First-principles data

| Formula | Symmetry | Case | Theory | Remark | Result | experimental value |
|---|---|---|---|---|---|---|
| orthorhombic Ba3CdO4 | Cmmm, #65 | - | r²SCAN+D3(BJ) | - | mean electron effective mass 0.35 electron masses | - |
| triclinic Br5ClInSr2Tl | P1, #1 | - | HSE06 hybrid DFT | - | theoretical band gap 4.38 eV | - |
| Mo2W2Se7S | Cm | - | HSE06+D3(BJ) | - | volume 18.6 Å³ per atom | - |
| trigonal AlCsH6LiRb | P3m1, #156 | - | DFT (PBEsol) | - | mean electronic relative permittivity 3.442; long-wavelength refractive index (mean over directions) 1.855; birefringence (extraordinary less ordinary index) 0.020 | - |
| KInW2O8 | P-3m1 | on the lattice of RbInW2O8 | evGW0@r²SCAN | - | theoretical smallest direct gap 7.064 eV | - |
| Cs2Ca2AsSb | P4mm | - | SCAN | doubtful: it includes the strain energy of another functional's geometry | formation energy -0.97 eV per atom | - |
| cubic Co4PdPt | F-43m, #216 | - | DFT (PBEsol) | - | net magnetic moment 1.31 μB per atom | - |
| tetragonal Au4SbSn | P4mm, #99 | - | r2SCAN meta-GGA | doubtful: it relaxed to a cell whose proportions differ from the given one's by over 8% | theoretical band gap 0.00 eV | - |
| rhombohedral ordered Mg0.4Zn0.6S | R3m, #160 | [1-100]–[11-20] shear strain: +3.38% | B3PW91 | - | theoretical band gap 3.76 eV | - |
| CuGaGe | F-43m | - | r2SCAN meta-GGA | - | theoretical band gap 0.00 eV | - |
| trigonal AlAs2Ga2N | P3m1, #156 | - | r²SCAN+SOC | - | theoretical band gap 0.00 eV | - |
| cubic AsPtZn | F-43m, #216 | - | PET-OMat-S (machine-learned potential) | - | formation energy -0.34 eV per atom | - |
| orthorhombic Au4GaLa2SnZn2 | C222, #21 | - | mBEEF | - | formation energy -0.76 eV per atom | - |
| hexagonal BaCuNiSi | P63mc, #186 | - | r2SCAN meta-GGA | - | density of states within about 0.2 eV of the Fermi level 0.502 states/eV per atom | - |
| orthorhombic LaGaO3 | Pnma | +3% shear strain between [001] and [010] | PET-MAD-S 1.6 (machine-learned potential) | - | lowest optical phonon at the zone centre (negative if imaginary) 54.88 cm⁻¹ | - |
| orthorhombic AlGa3InN5 | Imm2, #44 | - | r²SCAN+D4 | - | theoretical smallest direct gap 1.681 eV | - |
| tetragonal Al4GeIr5 | P4/mmm, #123 | under uniaxial strain of +2% in the [110] direction, other dimensions fixed | HISS | doubtful | density of states within about 0.2 eV of the Fermi level 0.189 states/eV per atom | - |
| tetragonal Al3Co2Pt | P4/mmm, #123 | - | DFT-LDA | - | density of states within about 0.2 eV of the Fermi level 0.311 states/eV per atom | - |
| hexagonal CePt5 | P6/mmm, #191 | - | r²SCAN-L | - | theoretical band gap 0.00 eV | band gap 0 eV (a metal, no gap) |
| monoclinic HfS2Se2Sn | C2/m, #12 | - | HSE06 hybrid DFT | doubtful: it includes the strain energy of another functional's geometry | formation energy -0.98 eV per atom | - |
| zinc-blende CdSe | - | - | DFT (PBEsol) | - | lattice constant a 6.090 Å; density 5.629 g/cm³; mean distance to the nearest neighbour 2.637 Å; mean distance from Se to its 4 nearest neighbours 2.637 Å | a = 6.05 Å (sphalerite, 298 K), density 5.66 g/cm³ (zinc blende) |
| Co2Ni4AlGe5 | I4/mmm | - | DFT (PBEsol) | without LO-TO splitting | highest zone-center phonon frequency 297 cm⁻¹ | - |
| tetragonal Ga2KNaSi2 | P4mm, #99 | - | PET-OMat-S (machine-learned potential) | - | formation energy -0.03 eV per atom | - |
| orthorhombic BaMgSe2 | Cmcm, #63 | - | HSE06 hybrid DFT | - | volume 29.7 Å³ per atom | - |